Computed values

At the r2SCAN+rVV10 level, O-covered Cu(111) at a coverage of 18.2 O atoms/nm², starting from the clean surface (0.66 nm² surface cell) (remark: a rebuilt layer, which a real surface needn't reach; r2SCAN+rVV10's magnetism here may be an artefact) shows a mean Bader atomic charge qB of added O bonded to 4 neighboring Cu, one or more of them over 0.6 Å higher than the O of -1.10 e and a mean length of the bonds from added O to its Cu neighbours (4 bonded, one or more over 0.6 Å higher than the O) of 1.918 Å.

According to HISS, a Si dangling bond (backed by three Si) with added SH near the interface of HfO2 on Si(001) (interface 1 (HfO2 on the upper Si(001) face), 0.6 Å into the Si) (remark: one site in one model; shallow levels aren't counted; a lower structure may be missing) has a charge state of lowest formation energy over the whole Si band gap of 0.00 e.